Computed values

r²SCAN+rVV10 predicts that the reaction Hf-O + H2 → Hf-H + H-O of one molecule with one Hf-O bond in amorphous HfSiO4 network (for one 2.06 Å Hf–O linkage taken as typical, its attacked Hf starting with 6 bonds to O and its outgoing O with 3 to Hf at 111° and 115° to the linkage, once the molecule has reacted) (remark: a learned potential made the glass; other bonds change too; the attacked bond doesn't fully break) has a net atomic charge on the attacked Hf (Bader) of 2.61 e, a QTAIM charge of the leaving O atom of -1.32 e, a net atomic charge of the molecule's attacking H from Bader analysis of -0.58 e and a Bader charge of the transferred hydrogen of 0.66 e.